Simulation summary

Formula; Space group; Functional; Formation energy per atom [eV atom⁻¹]
LiLaNi; P-62m; r²SCAN; -0.10
Zr3PS4; #166; GGA-PBEsol; -1.54
Cs2InAlO4; #82; r²SCAN; -2.20
LuSnF7; #14; r²SCAN; -3.48
Ti6PdZn; #99; r2SCAN+rVV10; -0.21
KCa23BiZr3O32; #38; r2SCAN0; -3.14
Ca2MoO4; #55; HSE; -2.58
Cs2PdSn4; #68; r2SCAN+rVV10; -0.25
Co5Cu3Al7Si; #160; r²SCAN; -0.37
LaHfTaO6; #33; HSE; -3.46
beta-Zr2N2S; -; HSE; -1.89
Ba3PtZrSe2S4; #9; HSEsol; -1.86
Ti10BSb6; #162; r²SCAN; -0.63
CaPt2Al2; #139; r²SCAN; -1.11
MgZn2N2; #164; HSE; -0.20
PbScAlS4; #12; r²SCAN; -1.41